First-principles data

Q: What does r²SCAN give for VTiNbO$_6$ [No. 8] ((001) biaxial strain, ε = -1.5%)?
A: The total magnetic moment per atom is 0.22 Bohr magnetons per atom.

Task: estimate the rSCAN result for V$_2$W$_3$N$_5$ [No. 187].
Answer: near-Fermi-level density of states (DOS, window half-width ≈ 0.2 eV) 0.364 states/eV per atom